Ru(cyclo[CH₂CHCHCHCHCH])(CO)₃* on the Ru(101̄1) surface; rev-vdW-DF2 (remark: some starts fell apart, so it may be short-lived); net Bader charge on the adsorbate: -1.27 e; work function change on adsorption (one adsorbate per 1.59 nm²): -0.34 eV; highest harmonic wavenumber of the adsorbate: 3076 cm-1